{"compound": "lead telluride", "space_group": "P6₃/mmc", "system": "temperature: 300, bands: hse06, carriers: holes, doping: 19", "method": "perturbation theory (r2SCAN)", "electronic permittivity, as AMSET was given it": 20.1}
{"compound": "LiYbH3", "space_group": "Pnma", "method": "r2SCAN", "volume [Å³ per atom]": 10}
{"compound": "As₄Cd₂SiSn", "space_group": "I4̄", "system": "(114)-oriented surface", "method": "r2SCAN+rVV10", "surface energy [J/m²]": 0.8}
{"compound": "Cu₂MnO₈Ti₂", "space_group": "Pmn2₁", "method": "r2SCAN+U", "lowest optical vibration at Γ [cm⁻¹]": 61}
{"compound": "Ba₃NNb₅O₁₄", "space_group": "Pc", "method": "r2SCANh", "static dielectric constant": 60}
{"compound": "Cl₂₀FGeNb₉O₉", "space_group": "Cm", "method": "r2SCAN+D4", "volume [Å³ per atom]": 21}
{"compound": "Ir₂Ni", "space_group": "Pnma", "method": "HSE06", "volume [Å³ per atom]": 13}
{"compound": "bismuth oxytelluride", "space_group": "I4/mmm", "method": "r2SCAN with the gap of HSE06, with independent particles", "film's extinction coefficient k at 248 nm": 2.84, "film's refractive index n at 248 nm": 2.06}